* ScCu2InO4 [P2/m], -1% biaxial strain in the (001) plane: SevenNet-0 (machine-learned potential) total energy per atom referenced to zero strain 1.679 meV per atom, average of the two in-plane principal stresses (tension taken as positive) -1.979 GPa
* BaSr3Si4N8 [Cm, monoclinic], +3% (001) biaxial strain: GLLB-SC calculated band gap 5.0 eV
* rutile titanium dioxide, +1.5% (001) biaxial strain: GFN1-xTB (tight binding) calculated band gap 1.5 eV; vs lab value: unstrained TiO2 (rutile, P42/mnm): band gap 3.0 eV (direct)
* Na3WN3 [Cc]: DFT (r2SCAN) (remark: doubtful) direction-averaged hole mass mh (harmonic mean) 3.066 m0